{"compound": "Ru(0001) (clean surface)", "system": "tetrakis(dimethylamido)titanium adsorbed on a full inhibitor layer of acetic acid (bound by AcOH → C2H3O2* + ½ H2; 7.6 per nm²), less one molecule per cell,, 1.57 nm² supercell", "method": "transition-state theory on optB88-vdW//r2SCAN+rVV10", "remark": "not checked against measurements; with estimated vibrations", "log10 of the molecular desorption rate constant in s⁻¹ at 150 °C": 11.2, "log10 of the molecular desorption rate constant in s⁻¹ at 250 °C": 12.7}
{"compound": "Cu(111) (clean surface)", "system": "(cyclopentadienyl)tris(dimethylamido)hafnium adsorbed on a full inhibitor layer of acetylacetone (enol) (bound by Hacac → C5H7O2* + ½ H2; 2.7 per nm²), 1.48 nm² supercell", "method": "transition-state theory on r2SCAN+rVV10", "remark": "not checked against measurements; the inhibitors move aside, over an unknown barrier; with estimated vibrations", "log10 of the molecular desorption rate constant in s⁻¹ at 150 °C": 11.9}
{"compound": "amorphous Si3N4 with surface densities of 4.3 NH2 and 4.3 NH per nm²", "system": "bis(ethylcyclopentadienyl)ruthenium adsorbed on a full inhibitor layer of hexafluoroacetylacetone (enol) (bound by Hhfac + NH2* → C5HO2F6* + NH3; 1.7 per nm²), 1.16 nm² supercell", "method": "transition-state theory on HSE06-D3(BJ)//r2SCAN+rVV10", "remark": "not checked against measurements; one patch of a glass that a learned potential made; the slab has a lower form; with estimated vibrations", "log10 of the molecular desorption rate constant in s⁻¹ at 150 °C": 12.6}
{"compound": "a-HfO2 with an OH site density of 6.7 sites/nm²", "system": "H2 adsorbed on a full inhibitor layer of acetylacetone (enol) (bound by Hacac + OH* → C5H7O2* + H2O; 3.3 per nm²), 1.19 nm² supercell", "method": "transition-state theory on ωB97M-V//r2SCAN+rVV10", "remark": "r2SCAN+rVV10 missed its lab check on layers' densities and losses; one patch of a glass that a learned potential made", "log10 of the molecular desorption rate constant in s⁻¹ at 150 °C": 12.7, "log10 of the molecular desorption rate constant in s⁻¹ at 250 °C": 12.9, "log10 of the molecular desorption rate constant in s⁻¹ at 350 °C": 13.1, "log10 of the molecular desorption rate constant in s⁻¹ at 450 °C": 13.1}
{"compound": "TiN(100) (clean surface)", "system": "(1-ethyl-1,4-cyclohexadiene)(ethylbenzene)ruthenium adsorbed on a full inhibitor layer of pyridine (bound by pyridine → C5H4N* + ½ H2; 4.5 per nm²), 1.78 nm² supercell", "method": "transition-state theory on r2SCAN+rVV10", "remark": "not checked against measurements; its electronic state is in doubt; with estimated vibrations", "log10 of the molecular desorption rate constant in s⁻¹ at 150 °C": 12.6}
{"compound": "W(110) (clean surface)", "system": "HfCl4 adsorbed on a full inhibitor layer of butyltrihydroxysilane (bound by Si(nBu)(OH)3 → SiC4H11O3* + ½ H2; 5.4 per nm²), less one molecule per cell,, 1.48 nm² supercell", "method": "transition-state theory on optB88-vdW//r2SCAN+rVV10", "remark": "not checked against measurements; the reference layer relaxed to a lower form; with estimated vibrations", "log10 of the molecular desorption rate constant in s⁻¹ at 150 °C": 11.4, "log10 of the molecular desorption rate constant in s⁻¹ at 250 °C": 12.4, "log10 of the molecular desorption rate constant in s⁻¹ at 350 °C": 13.0}
{"compound": "amorphous SiO2 with 4.1 OH per nm²", "system": "(1,3-cyclohexadiene)(p-cymene)ruthenium adsorbed on a full inhibitor layer of (dimethylamino)trimethylsilane (bound by SiMe3(NMe2) + H* → SiC3H9* + C2H7N; 2.8 per nm²), 1.45 nm² cell", "method": "transition-state theory on r2SCAN+rVV10", "remark": "not checked against measurements; one patch of a glass that a learned potential made; the slab has a lower form; with estimated vibrations", "log10 of the molecular desorption rate constant in s⁻¹ at 150 °C": 12.1}
{"compound": "Mo(110) (clean surface)", "system": "tetrakis(dimethylamido)molybdenum adsorbed on a full inhibitor layer of butanethiol (bound by BuSH → C4H9S* + ½ H2; 5.9 per nm²), less one molecule per cell,, 1.54 nm² supercell", "method": "transition-state theory on optB88-vdW//r2SCAN+rVV10", "remark": "not checked against measurements; its electronic state is in doubt; with estimated vibrations", "log10 of the molecular desorption rate constant in s⁻¹ at 150 °C": 10.2, "log10 of the molecular desorption rate constant in s⁻¹ at 250 °C": 11.8, "log10 of the molecular desorption rate constant in s⁻¹ at 350 °C": 12.9}